Calculations on the Mn_Ga–Si_Ga pair in GaN (lowest-energy structure taken separately for each charge) with DD-r2SCAN (remark: the pair may not be bound; not checked against measurements) yield a ΔV_rel (q = +2, EF = EV) of -4.3 Å³, a relaxation volume for q = +2, EF at the CBM of 7.8 Å³, a strain derivative of the defect formation energy, dE_f/dε, for biaxial tension in the (001) plane, q = +2, EF at the VBM of -17 meV/%, a minimum ∂E_form/∂ε over orientations, uniaxial tension along [100] with lateral relaxation, charge state +2, Fermi level at Ev of -49 meV/% and an upper limit over orientations of the formation energy vs. tensile strain slope, uniaxial stress along [100], charge +2, Fermi energy at the valence band edge of 27 meV/%.

With HSE06, we obtain for Bi on Ge's site next to a vacancy of Ge in diamond-cubic Ge (space group Fd-3m) (at the measured lattice, charge 0, spin 1/2, about Cs symmetry, nucleus: Ge with 4 Ge at 2.45 to 2.48 Å, 2.48 Å from the atom with the most spin, mean of 2 alike) (remark: probably depends on the cell's size; sensitive to the k-mesh) a net spin within the atom's Voronoi cell of 0.046 electrons, a s contribution to the site's PAW-sphere spin magnetisation of 0.002 electrons, a p-projected spin magnetization within the atom's PAW sphere of 0.023 electrons and an integrated d spin density inside the atomic PAW sphere of 0.002 electrons.

With HSE06-D3(BJ)//r2SCAN+rVV10, we obtain for the ligand transfer Cl* + Htfac → tfac* + HCl (tfac = trifluoroacetylacetonate), which hands tfac to a top Mg atom (originally bonded to 5 Cl) on MgCl2 surface with (10-14) orientation (surface unit cell of 1.56 nm²) (remark: not checked against measurements; includes a rearrangement after desorption) an energy change on desorption of the gaseous product of -0.25 eV.

Calculations on a Ga atom (with a share of the trapped electrons; neighbours O at 1.88, 1.91 and 1.93 Å; nearest metal In at 2.63 Å; 2.63 Å from the defect) at interstitial H (charge -1; as a hydroxyl; nearest metals Ga at 2.5 Å, Ga at 2.5 Å, Ga at 2.6 Å, Ga at 2.6 Å and Ga at 2.9 Å) in a-InGaO (In:Ga = 1:5) with r2SCAN (remark: a learned potential made the glass; metals trap two of the electrons, and in HSE06 such forms are almost never as stable as charge +1; includes a lasting rearrangement of the glass) yield a change in s-orbital occupation in the atomic sphere relative to the same atom in the defect-free structure of 0.14.